Calculated properties

r2SCAN gives Mn3Pd5 (Cmmm) a stabilisation energy of spiral magnetic order with respect to the lowest-energy collinear order of 0.0 meV per magnetic atom, a twist rate of the spin spiral of 0 ° per nm, a departure from collinearity between the closest mutually rotated neighbouring moments in the spiral of 0.00 degrees and a fractional lowering of the spin-twist energy by competing exchange of 5 %.